1. Cd(0001) on top of HfSiO₄(101): r2SCAN+rVV10 separation between the metal and substrate slabs 2.50 Å
2. Pd(110) covered by SrF₂(110): r2SCAN+rVV10 (remark: this method missed its lab check) zero-frequency relative permittivity of the film's bulk crystal in the out-of-plane direction 6.49, bulk ε_∞ of the film material along the surface normal 2.18
3. Mg₀.₁₂₅Cd₀.₁₂₅Zn₀.₇₅O/CdZnO (Cd fraction 0.0625) heterostructure, pseudomorphic on In₀.₁₈₇₅Al₀.₈₁₂₅N(0001): HSE06 + spin-orbit coupling (remark: this method failed a lab check: barrier for holes) valence band step from Cd₀.₀₆₂₅Zn₀.₉₃₇₅O to Mg₀.₁₂₅Cd₀.₁₂₅Zn₀.₇₅O -0.116 eV
4. Ca₂N/Si(001) metal-semiconductor junction: r2SCAN with HSE06 band edges (remark: this method failed its lab check) Φ_Bn 0.24 eV, Φ_Bp 0.88 eV